Relaxed structures from a DFT study of these cases:
- the reaction Ba* + F* + H2(g) → BaH* + HF(g) at a top Ba atom (originally bonded to 7 F) on BaF2(111)
- the reaction BaH* + F* → Ba vacancy + BaHF(g) at a top Ba atom (originally bonded to 7 F) on BaF2(111)
- the reaction Ba* + 2 F* → Ba vacancy + BaF2(g) at a top Ba atom (originally bonded to 7 F) on BaF2(111)
- the reaction Ba* + 2 F* + H2(g) → Ba vacancy + BaHF(g) + HF(g) at a top Ba atom (originally bonded to 7 F) on BaF2(111)
- the etch reaction BaF2(s) + H2(g) → BaHF(g) + HF(g) of bulk BaF2 (Fm-3m)
- the reaction Ba* + F* + SiH4(g) → BaH* + SiH3F(g) at a top Ba atom (originally bonded to 7 F) on BaF2(111)
- the reaction Ba* + 2 F* + SiH4(g) → Ba vacancy + BaHF(g) + SiH3F(g) at a top Ba atom (originally bonded to 7 F) on BaF2(111)
- a top Ba atom (originally bonded to 7 F) carrying 1 H (the surface has 1 F fewer) on BaF2(111)

They can include metastable forms and reference structures, such as a clean host or a free molecule. Learned potentials proposed many of the starting structures, and made any amorphous part.

A slab (27 Ba, 53 F and 1 H atoms), relaxed in r2SCAN+rVV10 with the first 18 atoms held:
81
Lattice="13.0726 0 0 6.5363 11.3212 0 0 0 27.5" pbc="T T F"
F 0 -0.001 6
F 4.357 -0.001 6
F 8.715 -0.001 6
F 2.179 3.773 6
F 6.536 3.773 6.001
F 10.894 3.773 6.001
F 4.357 7.547 6.001
F 8.715 7.547 6.001
F 13.072 7.547 6
Ba 4.357 2.515 6.801
Ba 8.715 2.515 6.802
Ba 13.072 2.515 6.801
Ba 6.536 6.289 6.801
Ba 10.893 6.289 6.801
Ba 15.251 6.289 6.801
Ba 8.715 10.063 6.801
Ba 13.072 10.063 6.801
Ba 17.43 10.063 6.801
F 2.179 1.257 7.704
F 6.536 1.257 7.704
F 10.894 1.256 7.71
F 4.357 5.031 7.704
F 8.715 5.031 7.707
F 13.072 5.031 7.707
F 6.535 8.805 7.709
F 10.893 8.805 7.707
F 15.252 8.805 7.709
F 4.357 2.515 9.433
F 8.716 2.515 9.437
F 13.071 2.515 9.437
F 6.536 6.29 9.437
F 10.894 6.289 9.438
F 15.25 6.291 9.437
F 8.714 10.061 9.437
F 13.073 10.061 9.437
F 17.43 10.063 9.44
Ba 2.18 1.258 10.343
Ba 6.536 1.258 10.343
Ba 4.357 5.03 10.343
Ba 8.715 5.031 10.349
Ba 13.072 5.031 10.348
Ba 10.893 8.804 10.349
Ba 10.894 1.254 10.353
Ba 6.534 8.806 10.353
Ba 15.252 8.806 10.352
F 0.004 0.002 11.261
F 8.71 0.002 11.261
F 6.537 3.774 11.254
F 10.893 3.768 11.263
F 15.25 3.774 11.254
F 4.357 7.541 11.261
F 8.71 7.55 11.262
F 13.076 7.549 11.263
F 10.893 11.319 11.254
F 10.894 1.234 13
F 2.19 1.264 12.982
F 6.524 1.264 12.982
F 4.357 5.017 12.982
F 8.716 5.032 12.988
F 13.07 5.032 12.988
F 6.516 8.816 12.999
F 10.894 8.802 12.988
F 15.271 8.817 13
Ba 0.025 0.015 13.897
Ba 4.357 0.001 13.892
Ba 8.688 0.014 13.897
Ba 2.18 3.772 13.892
Ba 6.534 3.772 13.892
Ba 10.893 3.77 13.896
Ba 4.357 7.517 13.897
Ba 8.712 7.548 13.897
Ba 13.074 7.548 13.896
F 4.357 2.515 14.697
F 8.708 2.521 14.684
F 13.078 2.521 14.684
F 6.538 6.281 14.684
F 10.893 6.289 14.688
F 15.249 6.281 14.684
F 8.723 10.065 14.684
F 13.064 10.065 14.684
H 17.431 10.061 14.888

A slab (27 Ba, 53 F and 1 H atoms), relaxed in r2SCAN+rVV10 with the first 18 atoms held:
81
Lattice="13.0726 0 0 6.5363 11.3212 0 0 0 27.5" pbc="T T F"
F 0 -0.001 6
F 4.357 -0.001 6
F 8.715 -0.001 6
F 2.179 3.773 6
F 6.536 3.773 6.001
F 10.894 3.773 6.001
F 4.357 7.547 6.001
F 8.715 7.547 6.001
F 13.072 7.547 6
Ba 4.357 2.515 6.801
Ba 8.715 2.515 6.802
Ba 13.072 2.515 6.801
Ba 6.536 6.289 6.801
Ba 10.893 6.289 6.801
Ba 15.251 6.289 6.801
Ba 8.715 10.063 6.801
Ba 13.072 10.063 6.801
Ba 17.43 10.063 6.801
F 2.18 1.258 7.708
F 6.535 1.257 7.708
F 10.893 1.258 7.708
F 4.356 5.031 7.708
F 8.715 5.031 7.709
F 13.073 5.031 7.708
F 6.537 8.804 7.697
F 10.894 8.806 7.707
F 15.25 8.804 7.708
F 4.358 2.516 9.437
F 8.715 2.515 9.438
F 13.073 2.515 9.439
F 6.536 6.288 9.436
F 10.893 6.29 9.437
F 15.252 6.29 9.438
F 8.714 10.063 9.435
F 13.072 10.063 9.438
F 17.428 10.063 9.436
Ba 6.538 1.258 10.348
Ba 13.071 5.03 10.348
Ba 6.535 8.805 10.339
Ba 15.248 8.805 10.35
Ba 2.18 1.258 10.351
Ba 10.896 1.256 10.351
Ba 4.356 5.034 10.351
Ba 8.714 5.031 10.351
Ba 10.891 8.804 10.351
F 4.357 -0.001 11.262
F 8.713 0 11.263
F 2.18 3.773 11.262
F 6.536 3.774 11.262
F 10.893 3.773 11.262
F 4.358 7.547 11.268
F 8.712 7.549 11.268
F 13.071 7.545 11.261
F 6.536 11.318 11.266
F 2.177 1.263 12.993
F 6.535 1.258 12.991
F 10.895 1.261 12.995
F 4.354 5.028 12.994
F 8.717 5.029 12.993
F 13.073 5.029 12.987
H 6.536 8.804 12.99
F 10.897 8.801 12.993
F 15.246 8.802 12.993
Ba 4.356 0 13.895
Ba 13.071 0.015 13.906
Ba 6.536 3.775 13.896
Ba 10.894 3.773 13.896
Ba 15.249 3.774 13.898
Ba 8.728 7.539 13.908
Ba 13.071 7.544 13.897
Ba 17.416 7.54 13.906
Ba 15.25 11.32 13.896
F 4.357 2.514 14.7
F 8.713 2.515 14.695
F 13.072 2.527 14.711
F 6.534 6.294 14.691
F 10.905 6.281 14.708
F 15.241 6.282 14.708
F 8.711 10.059 14.689
F 13.07 10.064 14.698
F 17.435 10.06 14.691

A molecule (1 Ba, 1 F and 1 H atoms), relaxed in r2SCAN+rVV10:
3
pbc="F F F"
Ba 0.697 0.228 0.347
H 0.482 -1.444 -1.205
F -1.179 1.217 0.858
